DFT results

[TASK] silicon substituted for carbon near the interface of SiO2 with the (1-100) face of 4H-SiC, distance to interface 2: 2.1 Å, within 4H-SiC, site coordination: 4 Si (remark: one site in one model; includes a wider rearrangement of the stack; its rebonding leaves an atom further out short of a bond; not converged with the cell's size; its depth differs with its charge; the same calculation in HSE06 missed its lab check): effective correlation energy U (charge +3) = -0.21 eV
[r²SCAN] a Ga vacancy near the interface of pseudomorphic Al0.25Ga0.75N on GaN(0001), 1.6 Å into the GaN from interface 2, the N face, (000-1), of GaN against Al0.25Ga0.75N, at a site bonded to 4 N (remark: one site in one model; the defect moves or rebonds away from this site; a broken-symmetry spin state; the same calculation in HSE06 missed its lab check): effective correlation energy U (charge +2) = -0.50 eV, effective correlation energy U (charge +1) = 0.11 eV
[HSE] interstitial F near the a-HfO2/a-InGa3Zn2O8 interface, distance to interface 1 = 5.4 Å, in a-InGa3Zn2O8, CN(Ga) = 1 at q = +1, CN(Zn) = 2 at q = -1 (remark: one site in one model; includes a wider rearrangement of the stack; involves a charge at which the stack's own anions bond to each other; the defect moves or rebonds away from this site; this method missed its lab check): effective correlation energy U (charge 0) = -1.85 eV
[HSE] oxygen vacancy (V_O) in the vicinity of the HfSiO4/Si(001) interface, depth 2.7 Å in a-HfSiO4 from interface 1, top Si(001) face/HfSiO4, site bound to 1 Si and 2 Hf (remark: one site in one model; includes a wider rearrangement of the stack; not converged with the cell's size; a lower structure may be missing; this method missed its lab check): effective correlation energy U (charge +1) = -0.73 eV
[TASK] interstitial O near the interface of SiO2 on the polar faces of GaN, 0.2 Å into the GaN from interface 1, the Ga face, (0001), of GaN against SiO2, bonded to 4 Ga at charge +2, bonded to 3 Ga at charge -2 (remark: one site in one model; includes a wider rearrangement of the stack; the defect moves or rebonds away from this site; not converged with the cell's size; its depth differs with its charge; the same calculation in HSE06 missed its lab check): effective correlation energy U (charge 0) = 0.39 eV
[HISS] oxygen vacancy (V_O) close to the interface between amorphous La2O3 and amorphous SiO2, 4.0 Å deep in the a-La2O3 layer measured from interface 2, bonded to 4 La (remark: one site in one model; not converged with the cell's size; the same calculation in HSE06 missed its lab check): effective correlation energy U (charge 0) = 0.52 eV, effective correlation energy U (charge -1) = 0.20 eV
[HISS] H interstitial near the interface of SiO2 on Si(001) at −1.5% biaxial strain, distance to interface 1 = 1.4 Å, in a-SiO2, CN(Si) = 1 at q = +1, CN(O) = 1 at q = -1 (remark: one site in one model; its rebonding leaves an atom further out short of a bond; the H stays a proton, with its electrons on the stack's own atoms; the same calculation in HSE06 missed its lab check): effective correlation energy U (charge 0) = -0.28 eV
[TASK] interstitial hydrogen near the interface between GeO2 and Ge(110), 1.8 Å deep in the amorphous GeO2 measured from interface #2, number of O bonds 1 for charge +1 e and 1 for charge -1 e (remark: one site in one model; the H stays a proton, with its electrons on the stack's own atoms; its depth differs with its charge; the same calculation in HSE06 missed its lab check): effective correlation energy U (charge 0) = -0.26 eV
[TASK] interstitial hydrogen near the interface between Si3N4 and Si(111), distance to interface 1 = 0.6 Å, in a-Si3N4, CN(N) = 1 at q = +1, CN(Si) = 1 at q = -1 (remark: one site in one model; its rebonding leaves an atom further out short of a bond; its depth differs with its charge; the same calculation in HSE06 missed its lab check): effective correlation energy U (charge 0) = -3.35 eV